| crystal | case | method | remark | result |
|---|---|---|---|---|
| Mo substituting for one Rh atom in the outermost plane of stepped Rh(211) | - | rev-vdW-DF2 | this method missed its lab check on pure metals | E_f(Mo_Rh) with respect to solid Mo and Rh -0.21 eV; seg. energy (ref. like site at depth 4.5 Å, negative favors this site) 0.64 eV |
| C in place of one Ru atom 4.2 Å below the Al/Ru-terminated RuAl(110) surface | C relaxes off the site | BEEF-vdW on rescaled rev-vdW-DF2 geometries | the same calculation in rev-vdW-DF2 missed its lab check on pure metals | ΔE_sub for C replacing Ru, with μ(C) = E(CH4, gas) − 2 E(H2, gas) and μ(Ru) = E(solid Ru) per atom 4.26 eV |
| Al in place of one Sc atom 4.9 Å below the Al/Sc-terminated Al3Sc(111) surface | - | rev-vdW-DF2 | this method missed its lab check on pure metals | E_f(Al_Sc) with respect to solid Al and Sc 2.64 eV |
| V on Ti's site in amorphous TiN | mean over sites | PBEsol on r²SCAN geometries | not checked against measurements; a learned potential made the glass | E_f of the substitutional defect relative to bulk V and bulk Ti 1.22 eV |
| Mn in place of one Cu atom 1.2 Å below the Cu(110) surface | - | RPBE on rescaled rev-vdW-DF2 geometries | the same calculation in rev-vdW-DF2 missed its lab check on pure metals | substitution energy E_sub (references: gas-phase Mn atom, bulk solid Cu) -2.95 eV; seg. energy (ref. like site at depth 3.7 Å, negative favors this site) -0.04 eV |
| substitutional O at the Ta site 4.2 Å below the Si-terminated TaSi2(10-12) surface | oxygen relaxes away from the ideal site | BEEF-vdW on rescaled rev-vdW-DF2 geometries | the same calculation in rev-vdW-DF2 missed its lab check on pure metals | energy to replace one tantalum atom with oxygen, using gaseous H2O minus H2 as the source and solid tantalum as the sink 4.23 eV |
| Sn in place of one Ni atom in the top plane of the ferromagnetic Ni(111) surface | - | rev-vdW-DF2 | this method missed its lab check on pure metals | substitution energy (Sn taken from solid α-Sn, Ni returned to ferromagnetic solid Ni) -1.63 eV; seg. energy (ref. like site at depth 4.0 Å, negative favors this site) -1.61 eV |
| Si-terminated tetragonal MoSi2(112) with one Mo atom 3.1 Å below the surface replaced by Zr | - | BEEF-vdW on rescaled rev-vdW-DF2 geometries | the same calculation in rev-vdW-DF2 missed its lab check on pure metals | E_f(Zr_Mo) with respect to solid Zr and Mo 0.75 eV; seg. energy (ref. like site at depth 5.0 Å, negative favors this site) -0.46 eV |
| Si-terminated IrSi(011) surface with one Si atom at 4.5 Å depth replaced by Sb | b < a < c setting | RPBE on rescaled rev-vdW-DF2 geometries | the same calculation in rev-vdW-DF2 missed its lab check on pure metals; a whole plane shifted sideways, so it may depend on the slab's size | substitutional impurity formation energy (μ_Sb set by gaseous SbH3 minus 3/2 H2, μ_Si by bulk solid Si) 0.41 eV |
| Si-terminated NbSi2(10-12) surface with one Si atom at 4.1 Å depth replaced by B | - | rev-vdW-DF2 | this method missed its lab check on pure metals | substitutional impurity formation energy (μ_B set by gaseous BH3 minus 3/2 H2, μ_Si by bulk solid Si) 0.59 eV |
| Cu_Si defect 3.3 Å beneath the Ni/Si-terminated (010) surface of NiSi | b < a < c setting | r²SCAN+rVV10 on rescaled rev-vdW-DF2 geometries | the same calculation in rev-vdW-DF2 missed its lab check on pure metals | E_f(Cu_Si) with respect to solid Cu and Si 1.21 eV; seg. energy (ref. like site at depth 5.0 Å, negative favors this site) -0.10 eV |
| Ni_Pd in the outermost atomic layer of Pd(111) | - | rev-vdW-DF2 | this method missed its lab check on pure metals; magnetic, but relaxed without spin | energy of substituting an atom from ferromagnetic solid nickel for palladium, with the removed atom going to solid palladium 0.34 eV |
| Cl substituting for one Al atom at a depth of 2.1 Å in Al/Ni-terminated NiAl(110) | - | BEEF-vdW on rescaled rev-vdW-DF2 geometries | the same calculation in rev-vdW-DF2 missed its lab check on pure metals | ΔE for host + HCl(g) → host with Cl replacing one Al + ½ H2(g) + Al(s) 4.43 eV; seg. energy (ref. like site at depth 4.2 Å, negative favors this site) -0.12 eV |
| Al in place of one Co atom 4.1 Å below the Al/Co-terminated CoAl(110) surface | - | r²SCAN+rVV10 on rescaled rev-vdW-DF2 geometries | the same calculation in rev-vdW-DF2 missed its lab check on pure metals; the slab may have a lower magnetic state | incorporation energy of Al in place of Co with respect to crystalline Al and ferromagnetic crystalline Co 1.74 eV |
| Ti_W in the outermost atomic layer of W(110) | - | BEEF-vdW on rescaled rev-vdW-DF2 geometries | the same calculation in rev-vdW-DF2 missed its lab check on pure metals | E_f(Ti_W) with respect to solid Ti and W -0.98 eV; seg. energy (ref. like site at depth 4.4 Å, negative favors this site) -0.18 eV |
| Ru_Si in RhSi(011) (MnP type, Si termination, depth 4.2 Å) | b < a < c setting | r²SCAN+rVV10 on rescaled rev-vdW-DF2 geometries | the same calculation in rev-vdW-DF2 missed its lab check on pure metals | E_f(Ru_Si) with respect to solid Ru and Si 4.17 eV |